Li-doped CdTe (F-43m, 2.3×10²⁰ cm⁻³, 1.56% of Cd sites substituted) (periodically repeated neutral dopants, r2SCAN+rVV10 lattice constants of the pristine host, site symmetry -43m) was studied in r2SCAN (remark: not checked against measurements), where its mean nearest-neighbor distance of Li equals 2.724 Å, its displacement of Li from the lattice site equals 0.00 Å and its mean nearest-neighbor distance of the replaced atom in the undoped host equals 2.822 Å.